{"formula": "TiInMn2Te5", "sg": "Cmcm, orthorhombic", "xc": "r2SCAN+rVV10", "enthalpy of formation [eV per atom]": -0.52}
{"formula": "Ti6ThN2", "sg": "P-421m, tetragonal", "xc": "r2SCAN", "enthalpy of formation [eV per atom]": -0.95}
{"formula": "Mo19O49", "sg": "P1, triclinic", "xc": "r2SCAN+U", "enthalpy of formation [eV per atom]": -1.92}
{"formula": "VNbO5", "sg": "Pnma, orthorhombic", "xc": "r2SCAN", "enthalpy of formation [eV per atom]": -2.72}
{"formula": "ZrWMoO7", "sg": "P-1", "xc": "r2SCAN+rVV10", "enthalpy of formation [eV per atom]": -2.69}
{"formula": "manganese diphosphide (MnP2)", "sg": "Pnnm, orthorhombic", "xc": "r2SCAN+rVV10", "enthalpy of formation [eV per atom]": -0.43}
{"formula": "CuPI5", "sg": "P3, trigonal", "xc": "r2SCAN+rVV10", "enthalpy of formation [eV per atom]": -0.05}
{"formula": "cupric molybdate (CuMoO4)", "sg": "Cmcm, orthorhombic", "xc": "r2SCAN+U", "enthalpy of formation [eV per atom]": -1.51, "experiment": "CuMoO4 (P-1): formation enthalpy = -225 kcal/mol, or -1.63 eV/atom (298 K)"}